Simulation summary

wurtzite GaN (P63mc), F on N's site next to Li on Ga's site, charge 0, Cs symmetry, atom: the defect's F, with 3 Ga and 1 Li as neighbours by r2SCAN -> maximum eigenvalue of the atom's 3×3 on-site Hessian block (all other atoms frozen) 5.26 eV/Å², second-largest eigenvalue of the single-atom Hessian (all other atoms frozen) 4.74 eV/Å², lowest eigenvalue of the single-atom Hessian (all other atoms frozen) 3.69 eV/Å²
HfO2 (Pca21), interstitial Mn by DD-RSH-CAM (remark: a lower state may be missing; less sure for a partly filled d or f shell; this method missed its lab check) -> transition level ε(4+/3+) measured from the VBM 1.79 eV, transition level ε(4+/3+) measured down from the CBM 5.34 eV, transition level ε(3+/2+) measured from the VBM 2.74 eV, transition level ε(3+/2+) measured down from the CBM 4.38 eV, transition level ε(2+/+) measured from the VBM 5.23 eV, transition level ε(2+/+) measured down from the CBM 1.89 eV
H-transfer step from adsorbed CHCCHCHO to the Rh(100) surface, CHCCHCHO* → CHCCHCO* + H* by harmonic transition-state theory on rev-vdW-DF2 (remark: this method missed its lab check on barriers) -> log10 k_fwd (s⁻¹) at 200 °C 8.1, log10 k_fwd (s⁻¹) at 300 °C 9.1, log10 k_fwd (s⁻¹) at 400 °C 9.9, log10 of the reverse rate constant in s⁻¹ at 300 °C, per site at unit coverages 7.1
unpassivated germanium (100) in the p(2×2) tilted-dimer structure, surface Ge atom (bonded to 3 Ge, and to O of the adsorbate; 0.7 Å below the adsorbate-free surface's top heavy atom) beside intact adsorbed EtCOOH, at a coverage of 0.78/nm² by r2SCAN on r2SCAN+rVV10 geometries -> Bader charge on Ge in the ground state 0.31 e, Bader charge on Ge in the core-hole state, including the charge of the hole 0.13 e
amorphous Ga-Zn oxide (Ga:Zn = 1:1), O atom (bonded to 1 Ga and 2 Zn; 3.07 Å from the defect) at an O vacancy (charge +2; the missing O was bonded to 2 Ga and 1 Zn; nearest metals Zn at 1.6 Å, Ga at 2.2 Å, Ga at 2.6 Å, Zn at 3.2 Å and Ga at 3.3 Å) by r2SCAN (remark: not checked against measurements; a learned potential made the glass; includes a lasting rearrangement of the glass; without the cell's charged background, about 0.2 eV higher per unit of positive charge; with the core hole its sign may differ) -> ΔEB(O 1s, initial state) with respect to the pristine-film O average -0.45 eV, initial-state contribution to the O 1s binding energy shift, referenced to the same atom with no defect present -0.08 eV
CH3CHOH adsorbed on Ir(111) precovered with 2.9 CH2CHCH2 per nm², 1.03 nm² cell by rev-vdW-DF2 -> shortest interfacial C–Ir bond, adsorbate C to surface Ir 2.10 angstrom, shortest interfacial O–Ir bond, adsorbate O to surface Ir 2.28 angstrom, carbon–hydrogen bond length in the adsorbate 1.10 angstrom, d(C–C) in the adsorbate 1.51 angstrom, carbon–oxygen bond length in the adsorbate 1.49 angstrom, oxygen–hydrogen bond length in the adsorbate 0.99 angstrom
a-InGaZnO (In:Ga:Zn = 2:1:2), O atom (bonded to 1 In, 1 Ga and 1 Zn; 2.79 Å from the defect) at an O vacancy (charge +2; the missing O was bonded to 2 In and 1 Ga; nearest metals Ga at 2.0 Å, In at 2.4 Å, In at 2.4 Å, Zn at 3.1 Å and Ga at 3.3 Å) by LAK on r2SCAN geometries (remark: such values missed their lab check; a learned potential made the glass) -> C_Q(¹⁷O) 4.93 MHz
Al7BN8 (Cm, monoclinic), point defect Pt_B, ordered alloy, chemical potentials referenced to the elemental phases by r2SCAN with HSE06 band edges (remark: not converged with the cell's size; not checked against measurements) -> midgap formation energy 4.44 eV, energetically most favorable charge state, Fermi level halfway between VBM and CBM -1 e
amorphous In-Zn oxide (In:Zn = 2:1), 96 O atoms, defect-free, quenched sample 5 by r2SCAN (remark: not checked against measurements; a learned potential made the glass) -> average initial-state O 1s binding energy shift of the 4 atoms bonded to 2 In and 1 Zn, relative to the average over all O atoms -0.21 eV, average initial-state O 1s binding energy shift of the 24 atoms bonded to 2 In and 2 Zn, relative to the average over all O atoms 0.09 eV, initial-state O 1s core-electron binding energy (CEBE) relative to the mean of all O atoms, averaged across the 12 with bonds to 3 In -0.07 eV, average initial-state O 1s binding energy shift of the 34 atoms bonded to 3 In and 1 Zn, relative to the average over all O atoms -0.01 eV, initial-state O 1s core-electron binding energy (CEBE) relative to the mean of all O atoms, averaged across the 14 with bonds to 4 In -0.01 eV, average initial-state O 1s binding energy shift of the 3 atoms bonded to 1 In and 2 Zn, relative to the average over all O atoms -0.31 eV
ferroelectric LiTaO3 (R3c, rhombohedral), point defect Fe_i, best-case growth conditions for incorporation, μ_Fe = 0 eV with the elemental standard state as zero by r2SCAN with HSE06 band edges (remark: a lower state may be missing; an unsure finite-size correction; the guest may have taken a host atom's site; not checked against measurements) -> formation energy (charge +5, Fermi level at VBM) -11.64 eV
2H-AlN, Li_Al–Sc_Al pair, charge 0, spin 1, about Cs symmetry, nucleus: Al with 4 N at 1.87 to 1.88 Å, 1.88 Å from the atom with the most spin, mean of 2 alike by HSE06 (remark: the isotropic part lacks core polarization) -> ²⁷Al isotropic hyperfine coupling constant -13.6 MHz, ²⁷Al dipolar hyperfine coupling b (A∥ = a_iso + 2b) 0.46 MHz
SiO2(101) (α-cristobalite, 4.9 single silanols/nm²), band of the N-C stretch of CH2 bonded to C and N (mixed with the C-C stretch of CH3 bonded to C; the lower in wavenumber of 2 such; one mode per cell) at the reacting site after the step O-H* + Hf(NEtMe)4 → O-Hf(NEtMe)3* + HNEtMe, cell area 1.6 nm² by rev-vdW-DF2 (remark: not checked against measurements; the product may have lower forms) -> infrared band strength per cell for out-of-plane polarisation 61 km/mol
clean tetragonal W2N(001) with the β-Mo2N structure, ordered monolayer of the phosphonic acid C18H39O3P (R-PO(OH)2 → RPO3H* + ½ H2, R = octadecyl), packing density 3.64 molecules/nm², 2 per supercell by BEEF-vdW on rev-vdW-DF2 geometries (remark: not checked against measurements) -> bare-substrate work function 4.18 eV
oxygen vacancy near the interface between Al2O3 and As-terminated In0.5Ga0.5As(001), 1.8 Å into the amorphous Al2O3 from interface 1, the upper As-terminated (001) face of In0.5Ga0.5As against Al2O3, total charge 0, reaction: the O vacancy + H2 → 2 H on its cations by r2SCAN + harmonic transition-state theory (remark: one path at one site in one model; only H's modes are counted; no tunnelling; not checked against measurements) -> kinetic isotope effect on the reverse rate constant, kH/kD, at 125 °C 1.6, kinetic isotope effect on the reverse rate constant, kH/kD, at 400 °C 1.4
gaseous ScCl, name: scandium monochloride by binary-encounter-Bethe (BEB) theory on G0W0 levels//ωB97X-D3(BJ) (remark: not checked against measurements; a ground state's spin is unsure; spin-contaminated) -> total electron-impact ionization cross section Q_ion(50 eV) 8.72 Å², total electron-impact ionization cross section Q_ion(70 eV) 8.72 Å², total electron-impact ionization cross section Q_ion(100 eV) 8.16 Å², total electron-impact ionization cross section Q_ion(200 eV) 6.18 Å², total electron-impact ionization cross section Q_ion(500 eV) 3.52 Å², total electron-impact ionization cross section Q_ion(1000 eV) 2.10 Å²
monoclinic ZrO2 (P2_1/c, monoclinic), point defect Fe_i, 1 × 10^20 defects per cm^3, each with charge +3 and 3 unpaired electrons, no phonon scattering by free carriers by r2SCAN + T-matrix and Boltzmann transport (remark: this method missed its lab check on dopants that give free carriers; the defect's scattering is probably a little low; leaves out scattering by the defect's spin or reorientation; the host's anharmonic force constants fit less well than usual) -> average phonon-defect scattering rate at 1.5 THz due to force-constant changes only 5.5 ns⁻¹, average phonon-defect scattering rate at 2 THz due to force-constant changes only 15 ns⁻¹, average phonon-defect scattering rate at 3 THz due to force-constant changes only 58 ns⁻¹, average phonon-defect scattering rate at 4 THz due to force-constant changes only 120 ns⁻¹, average phonon-defect scattering rate at 6 THz due to force-constant changes only 170 ns⁻¹, average phonon-defect scattering rate at 8 THz due to force-constant changes only 190 ns⁻¹